SevenNet-0 (machine-learned potential) predicts that rhombohedral CrHfMn<sub>3</sub>Zr (R3m, No. 160) has a volume per atom of 14 Å³ per atom.
DFT (PBEsol) predicts that the (1 0 0) surface of orthorhombic GeHfO<sub>8</sub>Si<sub>2</sub> (Cmm2, No. 35) (9.2 Å thick) has an ionization energy of 7.1 eV.
HSE12s gives a 2D sheet of monoclinic As<sub>2</sub>O<sub>3</sub> (C2, No. 5) (3 monolayers) an EA of 1.8 eV.
PET-MAD-S 1.6 (machine-learned potential) gives rhombohedral AgCu<sub>2</sub>Sr (R3m, No. 160) a C<sub>44</sub> of 16.16 GPa, a Poisson's ratio (Hill) of 0.300, a v<sub>L</sub> (polycrystal) of 3.680 km/s, a transverse elastic wave velocity in the polycrystal of 1.966 km/s and a Θ<sub>D</sub> (elastic) of 235.4 K.
DFT (PBEsol) predicts that tetragonal As<sub>2</sub>Co<sub>4</sub>Hf (P4<sub>2</sub>/mnm, No. 136) has a density of states N(E) averaged over approximately E<sub>F</sub> ± 0.4 eV of 1.062 states/eV per atom, a spin polarisation of the electronic states near the Fermi level of -18.42 % and a largest single-site spin moment (m<sub>max</sub>) of 0.594 μB.
PET-MAD-S 1.6 (machine-learned potential) predicts that orthorhombic Al<sub>3</sub>GaV<sub>8</sub> (Immm, No. 71) has a bulk modulus B<sub>0</sub> of 147 GPa.
r2SCAN+rVV10 predicts that a neutral Co antisite on the Ru site (Co<sub>Ru</sub>) (8-fold site) in rhombohedral Al<sub>3</sub>CoNi<sub>2</sub>Ru<sub>2</sub> (R3m, No. 160) (32-atom supercell) has a density of states N(E) averaged over approximately E<sub>F</sub> ± 0.4 eV of 0.532 states/eV per atom, a spin polarisation of the electronic states near the Fermi level of -38.21 %, a net magnetic moment of the simulation cell (spin only) of 12.33 μB and a largest single-site spin moment (m<sub>max</sub>) of 2.174 μB.
WC predicts that tetragonal NbSi<sub>2</sub>Ta<sub>2</sub> (P4/mbm, No. 127) has a density of states N(E) averaged over approximately E<sub>F</sub> ± 0.2 eV of 0.616 states/eV per atom.